Computed values

At the PBE level, Hf$_{2}$NiCu (#38) shows a N(E) within ~0.2 eV of E$_{F}$ of 0.975 states/eV per atom and an avg. Fermi velocity v$_{F}$ of 2.193 10⁵ m/s.